DFT results

crystal	space group	case	functional	remark	result
MgZnSe2	R3m	-	HSE06	-	theoretical band gap 2.75 eV
C2H7N3S2	P-1	-	HSE06+D3(BJ)	-	volume 9.7 Å³/atom
intermetallic Zr3Ga3Al2	Pmmm, No. 47	-	HSE06	without LO-TO splitting	highest zone-center phonon 313 cm-1
intermetallic NiIrCu6	P4/mmm, No. 123	ε_biax = +1% in the (001) plane	r2SCAN	-	lattice constant a 5.211 Å; lattice constant c 3.471 Å; density 11.14 g/cm³; mean distance to the nearest neighbour 2.511 Å; shortest distance from Ni to its first shell of neighbours 2.490 Å; longest distance from Ni to its first shell of neighbours 2.605 Å
Pb4GeS2Se3	R3m, No. 160	-	r2SCAN	-	hole mass (harmonic mean over directions) 0.154 m_e
SrCa4MgSe6 (strontium calcium magnesium selenide)	C2/m, No. 12	-	PBEsol+D3	-	hole mass (harmonic mean over directions) 0.378 m_e
Ga2As2Se3Te3	P2/m	+0.5% uniaxial strain along [010]	r2SCAN	-	density of states within about 0.2 eV of the Fermi level 0.323 states/eV per atom; energy relative to the unstrained cell 0.093 meV/atom; uniaxial stress, positive in tension 0.408 GPa
SnS2O8	C2/m, No. 12	-	rev-vdW-DF2	-	volume 13.4 Å³/atom
intermetallic SrCaAu2Pb2	P-3m1, No. 164	-	r2SCAN	-	volume 26.8 Å³/atom
Ta3ReS6Se2	Imm2, No. 44	ε_biax = -1.5% in the (010) plane	optB88-vdW	-	density of states within about 0.4 eV of the Fermi level 0.357 states/eV per atom
TaPt5	P-62m	-	SCAN	-	density of states within about 0.2 eV of the Fermi level 0.679 states/eV per atom
Ba5Mn5O13 (barium manganese oxide)	P4/m, No. 83	cell parameters taken from Sr5Mn5O13	r2SCAN+rVV10	-	density of states within about 0.4 eV of the Fermi level 0.081 states/eV per atom; spin polarisation near the Fermi level 99.99 %; largest spin moment on one atom 3.237 μB